Simulation summary

DFT-HSE06 predicts that an Au atom occupying a Zn lattice site (next to 4 Ag and 8 Zn) in Zn$_{5}$Ag$_{4}$ (I4/mmm, no. 139) (1 of 15 replaced) has a substitution energy E$_{sub}$ of -0.26 eV.